Simulation summary

A substitutional Zn impurity at the La site in hexagonal lanthanum(III) oxide [P-3m1, No. 164] (charge 0, spin 1/2, about Cs symmetry, nucleus: La with 7 O at 2.32 to 2.84 Å, 5.28 Å from the atom with the most spin, mean of 2 alike) was studied in DD-PBE0 on HSE06 geometries (remark: a lower, rearranged state exists; the isotropic part lacks core polarization), where its isotropic hyperfine constant a_iso of ¹³⁹La equals 2.34 MHz and its anisotropic ¹³⁹La hyperfine coupling constant b (A∥ = a + 2b) equals 0.88 MHz.